First-principles data

1. HfO2 (P42/nmc), Cr on Hf's site: r²SCAN with HSE06 band edges (remark: less sure for a partly filled d or f shell; the host's gap may be too narrow; this method missed its lab check) transition level above valence band (0/-1) 2.48 eV, transition level below conduction band (0/-1) 3.88 eV, transition level above valence band (-1/-2) 4.46 eV, transition level below conduction band (-1/-2) 1.90 eV
2. pristine (110) facet of W, ordered monolayer of the carboxylic acid C7H6O2 (R-COOH → RCOO* + ½ H2, R = phenyl), molecular coverage 3.54 nm⁻², 1 per periodic cell: optB88-vdW on rev-vdW-DF2 geometries (remark: not checked against measurements; noisy by about 0.05 eV) work function of the uncoated surface 5.06 eV
3. Al2O3 (amorphous, bare surface), reaction aniline → NHPh* + H* (by N-H scission), 1.11 nm² of surface per supercell: r²SCAN+rVV10 (remark: not checked against measurements; one patch of a glass that a learned potential made) reaction energy (from the separated reactants to the adsorbed products) -1.78 eV
4. amorphous In-Ga-Zn-O (In:Ga:Zn = 1:1:4), Zn atom (neighbours O at 1.91, 1.94 and 1.97 Å; H at 1.67 Å; nearest metal Zn at 2.82 Å; 1.67 Å from the defect) at an O vacancy holding two H (charge +2; as one H on metal and a hydroxyl; the missing O was bonded to 1 In and 3 Zn; nearest metals Zn at 1.9 Å, Zn at 2.0 Å, Zn at 2.4 Å, In at 2.6 Å and Ga at 3.1 Å): r²SCAN ΔSCF (remark: not checked against measurements; a learned potential made the glass; without the cell's charged background, about 0.2 eV higher per unit of positive charge) core-level Zn 2p binding-energy shift (relative to its element's mean in the defect-free film) 0.20 eV
5. Si(100)-p(2×2) (clean, buckled dimers), C atom (in CH3; bonded to 3 H, and to Si of the surface) of reacted AlHMe2 (split into CH4Al (on Si) and CH3 (on Si)), at a coverage of 0.85/nm²: HSE06 ΔSCF on r²SCAN+rVV10 geometries (remark: not checked against measurements; other products may be lower) core-level C 1s binding-energy shift (relative to C bonded to 3 H and Al in gaseous AlHMe2) -0.81 eV
6. gaseous MnS, name: manganese monosulfide: ωB97M-V//ωB97X-D3(BJ) (remark: not checked against measurements; a ground state's spin is unsure) adiabatic electron affinity 1.83 eV, anion vertical detachment energy 1.91 eV
7. Cu2Al3 (P-3m1), (11-20) top surface, current in that plane and perpendicular to [0001], single crystal with fully diffuse surfaces: r²SCAN + a Boltzmann size-effect model (remark: not checked against measurements; its bulk resistivity comes from a calculation that missed its lab check) thin-film resistivity at 295 K (5 nm thick) 18.2 μΩ cm, thin-film resistivity at 295 K (10 nm thick) 12.5 μΩ cm, thin-film resistivity at 295 K (20 nm thick) 9.33 μΩ cm
8. ordered In0.125Al0.875N (Cm, monoclinic), Gd on the In site, alloy with an ordered atomic arrangement: DD-RSH-CAM zero phonon line (electron capture at charge +1) 4.27 eV, relaxation energy (electron capture at charge +1) 0.81 eV, mean phonon energy (electron capture at charge +1) 69 meV, lower bound on the Huang Rhys factor (electron capture at charge +1) 11.6, classical barrier to nonradiative capture (electron capture at charge +1) 3.71 eV, emission peak if radiative (electron capture at charge +1) 3.46 eV
9. single Ru adatom on monolayer MoS2 under 3% of biaxial tension: DFT-PBEsol (remark: the same calculation in r2SCAN+rVV10 missed its lab check on metal adatoms) adsorption energy from the free atom (negative if bound) -3.894 eV
10. Al(CH3)3 on F-precovered Mo(110) (7.1 F/nm²), slab area 1.12 × 10⁻¹⁴ cm² per cell: r²SCAN+rVV10//rev-vdW-DF2 (remark: the same calculation in rev-vdW-DF2 missed its lab check on clean surfaces; the layer rearranges into a higher form than its reference, and a lower one may exist; an adsorbed state may be short-lived) change in adsorption energy from the clean surface (positive if weaker) 0.14 eV
11. amorphous Si3N4 with 4.3 NH2 and 4.3 NH per nm², etch step (*N)SiF3 + HF(g) + H2O(g) → *NH + H2O(g) + SiF4(g) (HF breaking the last Si-N back bond, with H2O as the proton's relay; once the site has reacted with 2 HF; the site also has a dative bond to *NH2), at the Si that starts bonded to F at 1.61, F at 1.61, F at 1.63, N at 1.72 and N at 2.15 Å, whose 1.72 Å bond breaks, 1.16 nm² cell: r²SCAN+rVV10 (remark: not checked against measurements; its edge-sharing tetrahedra may be unusually reactive; one patch of a glass that a learned potential made; one site of one small amorphous model; the surface is metastable, as it has a lower form) reaction energy (from the separated reactants to the separated products) -0.49 eV, reaction energy (from the separated reactants to the adsorbed products, before desorption) -1.96 eV, desorption energy of both gaseous products 1.47 eV
12. Pt5ZnP (P4/mmm), r2SCAN structure: DFT-HSE06 product ρλ of resistivity and mean free path (constant mean free path, along a) 15.6 ×10⁻¹⁶ Ω m², product ρλ of resistivity and mean free path (constant mean free path, along c) 15.3 ×10⁻¹⁶ Ω m², product ρλ of resistivity and mean free path (constant mean free path, from the conductivity's mean over directions) 15.5 ×10⁻¹⁶ Ω m²